{"formula": "amorphous Ga-Zn-O with Ga:Zn = 1:1", "case": "O atom (bonded to 2 Ga and 1 Zn; 2.71 Å from the defect) at an O vacancy holding one H (charge -1; as H on metal; the missing O was bonded to 2 Ga and 1 Zn; nearest metals Ga at 1.2 Å, Ga at 1.7 Å, Zn at 2.7 Å, Ga at 3.5 Å and Zn at 3.6 Å)", "xc": "DFT-r2SCAN", "remark": "such values missed their lab check; a learned potential made the glass; metals trap two of the electrons", "oxygen-17 quadrupolar coupling C_Q [MHz]": 5.49, "electric field gradient asymmetry parameter": 0.06}
{"formula": "amorphous In-Ga-Zn-O (In:Ga:Zn = 1:4:1)", "case": "O atom (bonded to 1 In and 2 Ga; 3.50 Å from the defect) at interstitial H (charge -1; as a hydroxyl; nearest metals Ga at 2.4 Å, Ga at 2.5 Å, In at 2.5 Å, Ga at 3.3 Å and Ga at 3.5 Å)", "xc": "HSE06 on r²SCAN geometries", "remark": "such values missed their lab check; a learned potential made the glass; the structure isn't a minimum in HSE06; metals trap two of the electrons, and in HSE06 such forms are almost never as stable as charge +1; includes a lasting rearrangement of the glass", "oxygen-17 quadrupolar coupling C_Q [MHz]": 5.78}
{"formula": "amorphous Ga-Zn-O with Ga:Zn = 2:1", "case": "O atom (bonded to 1 Ga and 2 Zn; 3.71 Å from the defect) at interstitial H (charge +1; as a hydroxyl; nearest metals Ga at 2.3 Å, Zn at 2.5 Å, Zn at 2.5 Å, Ga at 2.9 Å and Ga at 3.1 Å)", "xc": "HSE06 on r²SCAN geometries", "remark": "such values missed their lab check; a learned potential made the glass", "oxygen-17 quadrupolar coupling C_Q [MHz]": 4.62}
{"formula": "amorphous In-Ga-Zn-O (In:Ga:Zn = 10:1:1)", "case": "O atom (bonded to 2 In and 1 Ga at 1.84 to 2.17 Å), pristine structure from quench run 7", "xc": "DFT-r2SCAN", "remark": "such values missed their lab check; a learned potential made the glass", "oxygen-17 quadrupolar coupling C_Q [MHz]": 5.38, "electric field gradient asymmetry parameter": 0.40}
{"formula": "amorphous In-Ga-Zn-O (In:Ga:Zn = 3:2:1)", "case": "O atom (bonded to 3 In and 1 Zn; 2.66 Å from the defect) at an O vacancy with one H 2.3 Å away (charge -1; as H on metal; the missing O was bonded to 2 In and 2 Ga; the metals nearest to the vacant site are In at 1.8 Å, Ga at 2.2 Å, In at 2.4 Å, Ga at 2.4 Å and In at 2.8 Å)", "xc": "DFT-r2SCAN", "remark": "such values missed their lab check; a learned potential made the glass; metals trap two of the electrons, and in HSE06 such forms are almost never as stable as charge +1", "oxygen-17 quadrupolar coupling C_Q [MHz]": 2.91, "electric field gradient asymmetry parameter": 0.51}
{"formula": "amorphous In-Ga-Zn-O (In:Ga:Zn = 1:3:6)", "case": "O atom (bonded to 1 Ga and 3 Zn; 3.63 Å from the defect) at interstitial H (charge -1; as a hydroxyl; nearest metals Zn at 2.3 Å, Zn at 2.4 Å, Ga at 2.6 Å, Zn at 2.6 Å and In at 3.0 Å)", "xc": "DFT-r2SCAN", "remark": "such values missed their lab check; a learned potential made the glass; metals trap two of the electrons, and in HSE06 such forms are almost never as stable as charge +1; includes a lasting rearrangement of the glass", "oxygen-17 quadrupolar coupling C_Q [MHz]": 3.97, "electric field gradient asymmetry parameter": 0.15}
{"formula": "amorphous Ga-Zn oxide (Ga:Zn = 5:1)", "case": "O atom (bonded to 2 Ga and 1 Zn; 3.79 Å from the defect) at interstitial H (charge -1; as a hydroxyl; nearest metals Ga at 2.3 Å, Ga at 2.4 Å, Ga at 2.6 Å, Zn at 2.7 Å and Ga at 3.1 Å)", "xc": "LAK on r²SCAN geometries", "remark": "such values missed their lab check; a learned potential made the glass; metals trap two of the electrons", "oxygen-17 quadrupolar coupling C_Q [MHz]": 3.26}
{"formula": "amorphous In-Zn-O with In:Zn = 5:1", "case": "O atom (bonded to 4 In; 2.87 Å from the defect) at an O vacancy (charge 0; the missing O was bonded to 1 In and 2 Zn; nearest metals Zn at 1.6 Å, Zn at 1.6 Å, In at 1.8 Å, In at 3.1 Å and In at 3.6 Å)", "xc": "LAK on r²SCAN geometries", "remark": "such values missed their lab check; a learned potential made the glass", "oxygen-17 quadrupolar coupling C_Q [MHz]": -1.43}
{"formula": "amorphous In-Ga-Zn-O (In:Ga:Zn = 1:3:2)", "case": "O atom (bonded to 1 In, 2 Ga and 1 Zn; 2.39 Å from the defect) at interstitial H (charge -1; as a hydroxyl; nearest metals Ga at 2.4 Å, Ga at 2.7 Å, Ga at 2.7 Å, In at 2.7 Å and In at 2.8 Å)", "xc": "DFT-r2SCAN", "remark": "such values missed their lab check; a learned potential made the glass; metals trap two of the electrons, and in HSE06 such forms are almost never as stable as charge +1", "oxygen-17 quadrupolar coupling C_Q [MHz]": -1.88, "electric field gradient asymmetry parameter": 0.65}
{"formula": "amorphous Ga-Zn oxide (Ga:Zn = 1:5)", "case": "O atom (bonded to 3 Ga at 1.86 to 1.92 Å), defect-free, quenched sample 3", "xc": "HSE06 on r²SCAN geometries", "remark": "such values missed their lab check; a learned potential made the glass", "oxygen-17 quadrupolar coupling C_Q [MHz]": 6.41}
{"formula": "amorphous In-Zn-O with In:Zn = 1:1", "case": "O atom (bonded to 2 In and 2 Zn at 2.01 to 2.19 Å), pristine structure from quench run 7", "xc": "DFT-r2SCAN", "remark": "such values missed their lab check; a learned potential made the glass", "oxygen-17 quadrupolar coupling C_Q [MHz]": 1.70, "electric field gradient asymmetry parameter": 0.32}
{"formula": "amorphous In-Ga-Zn-O (In:Ga:Zn = 2:1:3)", "case": "O atom (bonded to 4 Zn; 3.77 Å from the defect) at interstitial H (charge +1; as a hydroxyl; nearest metals Zn at 2.5 Å, Zn at 2.5 Å, Zn at 2.6 Å, In at 2.7 Å and In at 3.2 Å)", "xc": "LAK on r²SCAN geometries", "remark": "such values missed their lab check; a learned potential made the glass; includes a lasting rearrangement of the glass", "oxygen-17 quadrupolar coupling C_Q [MHz]": 1.39}
{"formula": "amorphous In-Ga-O with In:Ga = 1:2", "case": "O atom (bonded to 3 Ga; 3.82 Å from the defect) at interstitial H (charge +1; as a hydroxyl; nearest metals Ga at 2.4 Å, Ga at 2.4 Å, Ga at 3.0 Å, Ga at 3.1 Å and In at 3.4 Å)", "xc": "DFT-r2SCAN", "remark": "such values missed their lab check; a learned potential made the glass", "oxygen-17 quadrupolar coupling C_Q [MHz]": 6.04, "electric field gradient asymmetry parameter": 0.34}
{"formula": "amorphous In-Ga-Zn oxide (In:Ga:Zn = 1:1:2)", "case": "O atom (bonded to 2 In and 2 Zn; 2.72 Å from the defect) at an O vacancy (charge 0; the missing O was bonded to 2 In and 1 Ga; nearest metals Ga at 1.5 Å, In at 1.7 Å, In at 2.2 Å, Ga at 3.3 Å and Ga at 3.5 Å)", "xc": "HSE06 on r²SCAN geometries", "remark": "such values missed their lab check; a learned potential made the glass", "oxygen-17 quadrupolar coupling C_Q [MHz]": -3.97}
{"formula": "amorphous In-Ga-O with In:Ga = 3:1", "case": "O atom (bonded to 3 In and 1 Ga; 3.12 Å from the defect) at an O vacancy holding two H (charge +2; as one H on metal and a hydroxyl; the missing O was bonded to 2 In and 2 Ga; nearest metals Ga at 1.8 Å, In at 2.4 Å, Ga at 2.4 Å, In at 2.4 Å and Ga at 3.4 Å)", "xc": "DFT-r2SCAN", "remark": "such values missed their lab check; a learned potential made the glass", "oxygen-17 quadrupolar coupling C_Q [MHz]": 2.79, "electric field gradient asymmetry parameter": 0.67}
{"formula": "amorphous In-Zn oxide (In:Zn = 2:1)", "case": "O atom (bonded to 4 In; 3.65 Å from the defect) at interstitial H (charge +1; as a hydroxyl; nearest metals Zn at 2.4 Å, In at 2.6 Å, Zn at 2.8 Å, In at 2.9 Å and In at 2.9 Å)", "xc": "HSE06 on r²SCAN geometries", "remark": "such values missed their lab check; a learned potential made the glass", "oxygen-17 quadrupolar coupling C_Q [MHz]": -3.11}
{"formula": "amorphous In-Ga-O with In:Ga = 1:1", "case": "O atom (bonded to 3 In; 2.74 Å from the defect) at an O vacancy (charge +2; the missing O was bonded to 2 In and 2 Ga; nearest metals Ga at 2.0 Å, Ga at 2.1 Å, In at 2.4 Å, In at 2.5 Å and Ga at 3.2 Å)", "xc": "HSE06 on r²SCAN geometries", "remark": "such values missed their lab check; a learned potential made the glass", "oxygen-17 quadrupolar coupling C_Q [MHz]": 4.62}
{"formula": "amorphous In-Ga-O with In:Ga = 2:1", "case": "O atom (bonded to 2 In and 2 Ga; 2.57 Å from the defect) at an O vacancy holding two H (charge 0; as two H on metals; the missing O was bonded to 4 In; nearest metals In at 2.2 Å, In at 2.2 Å, In at 2.3 Å, In at 2.4 Å and Ga at 3.7 Å)", "xc": "HSE06 on r²SCAN geometries", "remark": "such values missed their lab check; a learned potential made the glass", "oxygen-17 quadrupolar coupling C_Q [MHz]": 3.50}
{"formula": "amorphous In-Ga-O with In:Ga = 1:5", "case": "O atom (bonded to 1 In and 2 Ga; 2.74 Å from the defect) at an O vacancy holding one H (charge +1; as H on metal; the missing O was bonded to 1 In and 2 Ga; nearest metals Ga at 1.9 Å, Ga at 2.1 Å, In at 2.2 Å, Ga at 3.6 Å and Ga at 3.6 Å)", "xc": "DFT-r2SCAN", "remark": "such values missed their lab check; a learned potential made the glass", "oxygen-17 quadrupolar coupling C_Q [MHz]": 4.09, "electric field gradient asymmetry parameter": 0.49}
{"formula": "amorphous Ga-Zn-O with Ga:Zn = 1:2", "case": "O atom (bonded to 4 Zn at 1.94 to 2.08 Å), pristine structure from quench run 3", "xc": "DFT-r2SCAN", "remark": "such values missed their lab check; a learned potential made the glass", "oxygen-17 quadrupolar coupling C_Q [MHz]": 2.48, "electric field gradient asymmetry parameter": 0.75}
{"formula": "amorphous In-Zn oxide (In:Zn = 1:2)", "case": "O atom (neighbours Zn at 2.00 Å (which has 4 O), In at 2.12 Å (5 O), In at 2.17 Å (5 O), In at 2.42 Å (6 O); 2.68 Å from the defect) at an O vacancy (charge +2; the missing O was bonded to 2 In and 2 Zn; nearest metals Zn at 2.2 Å, Zn at 2.7 Å, In at 2.8 Å, In at 3.0 Å and Zn at 3.1 Å)", "xc": "HSE06 on r²SCAN geometries", "remark": "such values missed their lab check; a learned potential made the glass; the sign means little, as η is near 1", "oxygen-17 quadrupolar coupling C_Q [MHz]": 2.80, "electric field gradient asymmetry parameter": 0.88}
{"formula": "amorphous In-Ga-Zn-O (In:Ga:Zn = 2:3:1)", "case": "O atom (bonded to 1 In and 2 Ga; 3.20 Å from the defect) at an O vacancy (charge 0; the missing O was bonded to 1 In and 2 Ga; nearest metals Ga at 1.6 Å, Ga at 1.6 Å, In at 2.3 Å, Ga at 3.5 Å and Ga at 3.8 Å)", "xc": "DFT-r2SCAN", "remark": "such values missed their lab check; a learned potential made the glass", "oxygen-17 quadrupolar coupling C_Q [MHz]": 6.24, "electric field gradient asymmetry parameter": 0.57}
{"formula": "amorphous In-Ga-Zn-O (In:Ga:Zn = 5:1:3)", "case": "O atom (bonded to 1 In and 3 Zn; 3.02 Å from the defect) at an O vacancy (charge +2; the missing O was bonded to 3 In and 1 Zn; nearest metals Zn at 2.1 Å, In at 2.5 Å, In at 2.6 Å, In at 2.8 Å and Zn at 3.1 Å)", "xc": "HSE06 on r²SCAN geometries", "remark": "such values missed their lab check; a learned potential made the glass; includes a lasting rearrangement of the glass; the sign means little, as η is near 1", "oxygen-17 quadrupolar coupling C_Q [MHz]": -2.39}
{"formula": "amorphous In-Ga-Zn oxide (In:Ga:Zn = 5:1:6)", "case": "O atom (bonded to 1 In, 1 Ga and 2 Zn at 1.88 to 2.17 Å), defect-free, quenched sample 5", "xc": "HSE06 on r²SCAN geometries", "remark": "such values missed their lab check; a learned potential made the glass", "oxygen-17 quadrupolar coupling C_Q [MHz]": -1.75}
{"formula": "amorphous In-Ga-Zn oxide (In:Ga:Zn = 1:2:1)", "case": "O atom (bonded to 2 In and 2 Zn; 3.08 Å from the defect) at an O vacancy (charge +2; the missing O was bonded to 1 In, 1 Ga and 1 Zn; nearest metals Ga at 1.9 Å, Zn at 2.1 Å, In at 3.0 Å, In at 3.1 Å and In at 3.4 Å)", "xc": "LAK on r²SCAN geometries", "remark": "such values missed their lab check; a learned potential made the glass; the structure isn't a minimum in HSE06; includes a lasting rearrangement of the glass; the sign means little, as η is near 1", "oxygen-17 quadrupolar coupling C_Q [MHz]": -1.49}
{"formula": "amorphous In-Zn-O with In:Zn = 1:5", "case": "O atom (bonded to 5 Zn; to 4 Zn without the defect; 3.32 Å from the defect) at interstitial H (charge -1; as H on metal; nearest metals Zn at 1.6 Å, Zn at 1.8 Å, Zn at 2.2 Å, Zn at 3.3 Å and Zn at 3.3 Å)", "xc": "DFT-r2SCAN", "remark": "such values missed their lab check; a learned potential made the glass; usually not the lowest form at this charge; includes a lasting rearrangement of the glass", "oxygen-17 quadrupolar coupling C_Q [MHz]": 2.82, "electric field gradient asymmetry parameter": 0.73}
{"formula": "amorphous In-Ga-Zn-O (In:Ga:Zn = 3:1:1)", "case": "O atom (bonded to 1 In and 2 Ga; 3.45 Å from the defect) at an O vacancy (charge +2; the missing O was bonded to 2 In, 1 Ga and 1 Zn; nearest metals Zn at 2.3 Å, In at 2.5 Å, In at 2.7 Å, Ga at 2.9 Å and In at 3.1 Å)", "xc": "LAK on r²SCAN geometries", "remark": "such values missed their lab check; a learned potential made the glass", "oxygen-17 quadrupolar coupling C_Q [MHz]": 5.18}
{"formula": "amorphous-phase Ga₂O₃", "case": "O atom (bonded to 3 Ga; 2.64 Å from the defect) at an O vacancy holding one H (charge -1; as H on metal; the missing O was bonded to 3 Ga; nearest metals Ga at 1.5 Å, Ga at 1.7 Å, Ga at 2.0 Å, Ga at 3.1 Å and Ga at 3.3 Å)", "xc": "LAK on r²SCAN geometries", "remark": "such values missed their lab check; a learned potential made the glass; metals trap two of the electrons", "oxygen-17 quadrupolar coupling C_Q [MHz]": 4.42}
{"formula": "a-InGaZnO₄ (cooling rate 3 K/ps)", "case": "O atom (bonded to 1 In, 1 Ga and 2 Zn; 2.80 Å from the defect) at interstitial H (charge +1; as a hydroxyl; nearest metals Ga at 2.3 Å, Ga at 2.6 Å, In at 2.8 Å, Zn at 2.9 Å and In at 3.0 Å)", "xc": "LAK on r²SCAN geometries", "remark": "such values missed their lab check; a learned potential made the glass; includes a lasting rearrangement of the glass", "oxygen-17 quadrupolar coupling C_Q [MHz]": 3.01}